{"compound": "RhCl(CO)* → RhCl* + CO* on Rh(211) precovered with 15.0 O atoms/nm²", "system": "1.07 nm² cell", "method": "rev-vdW-DF2", "remark": "the search may have missed a lower arrangement of the layer", "length of the breaking Rh-C bond in the transition state [Å]": 3.44, "imaginary frequency of the transition state (magnitude, rigid slab) [1/cm]": 97, "net atomic Bader charges summed over the adsorbate in the transition state [e]": 0.87, "zero-point energy correction to the forward activation energy [eV]": -0.07}